- Mg₄InSb (space group R3̄m, no. 166), Mg_In[0] defect, 24 atoms per supercell: PBEsol mean outward NN displacement Δr around the defect 0.018 angstrom, maximum atomic displacement in the host lattice 0.030 angstrom
- SC16 AlAs, Vac_As[0] defect, 32 atoms per supercell: PBEsol mean outward NN displacement Δr around the defect -0.257 angstrom, maximum atomic displacement in the host lattice 0.714 angstrom
- Ru₃CoNi₂Al₆ (space group P3̄m1, no. 164), Vac_Ru[0] defect (site 2 of 2), 36 atoms per supercell: PBEsol mean outward NN displacement Δr around the defect -0.084 angstrom, maximum atomic displacement in the host lattice 0.136 angstrom
- HfTaNbC₃ (space group I4mm, no. 107), Ta_Hf[0] defect, 30 atoms per supercell: r2SCAN mean outward NN displacement Δr around the defect -0.034 angstrom, maximum atomic displacement in the host lattice 0.035 angstrom
- Cd₂ZnS₃ (space group Imm2, no. 44), Vac_Zn[0] defect, 30 atoms per supercell: r2SCAN mean outward NN displacement Δr around the defect 0.006 angstrom, maximum atomic displacement in the host lattice 0.097 angstrom
- Mg₄HfTiO₈ (space group P222₁, no. 17), Vac_O[0] defect (site 1 of 4), 28 atoms per supercell: r2SCAN mean outward NN displacement Δr around the defect -0.008 angstrom, maximum atomic displacement in the host lattice 0.108 angstrom
- Mg2CoO4 (space group Fd-3m), neutral Co-on-Mg antisite, 28-atom cell: PBE mean outward NN displacement Δr around the defect -0.149 angstrom, maximum atomic displacement in the host lattice 0.155 angstrom
- ordered WGe₀.₂₅Si₁.₇₅ (space group Amm2, no. 38), Ge_W[0] defect (next to 10 Si), 24 atoms per supercell: PBE mean outward NN displacement Δr around the defect 0.052 angstrom, maximum atomic displacement in the host lattice 0.073 angstrom
- GeSSe (space group P3m1, no. 156), Se_S[0] defect (site 1 of 2), 24 atoms per supercell: PBE+D3(BJ) mean outward NN displacement Δr around the defect 0.024 angstrom, maximum atomic displacement in the host lattice 0.025 angstrom
- HfPtSi (space group F-43m), neutral Si vacancy, 24-atom cell: PBEsol mean outward NN displacement Δr around the defect 0.076 angstrom, maximum atomic displacement in the host lattice 0.076 angstrom
- Ge₅Si₉ (space group R3m, no. 160), Vac_Ge[0] defect (site 5 of 5), 42 atoms per supercell: PBEsol mean outward NN displacement Δr around the defect -0.429 angstrom, maximum atomic displacement in the host lattice 0.498 angstrom
- InAl₂P₃ (space group Imm2, no. 44), Vac_P[0] defect (next to 3 Al and 1 In), 30 atoms per supercell: PBEsol mean outward NN displacement Δr around the defect -0.202 angstrom, maximum atomic displacement in the host lattice 0.569 angstrom